Computed values

According to HSE06 (partly with r²SCAN force constants) + T-matrix and Boltzmann transport, Li on C's site in 4H-SiC (space group P63mc) (4H polytype, quasi-cubic (k) C site, charge -1, Li relaxed off the site, like an interstitial beside a vacancy, no free-carrier scattering, 1e20 defects/cm³, averaged over directions) (remark: the same calculation in r2SCAN missed its lab check on dopants that give free carriers; the defect's scattering is probably a little low; from a small supercell, whose images affect the defect strongly) has a lattice thermal conductivity κ_L at 200 K of 363 W m-1 K-1, a lattice thermal conductivity κ_L at 400 K of 152 W m-1 K-1 and a lattice thermal conductivity κ_L at 600 K of 103 W m-1 K-1.